[DFT-HSE06] triclinic C8H7BrO2Ru [P-1]: calculated least direct gap = 3.76 eV, calculated band gap with spin-orbit coupling = 3.72 eV
[DFT-r2SCAN] orthorhombic BaNi2In [Cmcm]: net moment = 0.2 μB per atom